crystal	case	method	remark	log10 of the rate of crossing the barrier in s⁻¹ (from the gas at 1 Torr, per free site, 200 °C)	log10 of the rate of crossing the barrier in s⁻¹ (from the gas at 1 Torr, per free site, 300 °C)	log10 of the rate of crossing the barrier in s⁻¹ (from the gas at 1 Torr, per free site, 400 °C)	log10 of the rate constant of crossing the barrier in s⁻¹ (from the adsorbed state, 100 °C)	log10 of the rate constant of crossing the barrier in s⁻¹ (from the adsorbed state, 200 °C)	log10 of the rate constant of crossing the barrier in s⁻¹ (from the adsorbed state, 300 °C)
α-cristobalite SiO2(101) with 4.9 single silanols per nm²	reaction O-GaMe2* + AcOH → O-GaMe(OAc)* + CH4 (co-reactant's ligand exchange; following O-H* + GaMe3 → O-GaMe2* + CH4; the grafted Ga is bonded to one O and one OH of the surface), 1.63 nm² cell	transition-state theory on HSE06-D3(BJ)//r²SCAN+rVV10	r2SCAN+rVV10 missed its lab check on barriers	2.9	2.4	2.2	3.1	5.1	6.4